Computed values

L21 MgNi2Sb by DFT-r2SCAN -> density 7.67 g/cm³, energy above competing phases 127 meV/atom, cohesive energy 3.59 eV/atom, states at Fermi level 0.39 per eV per atom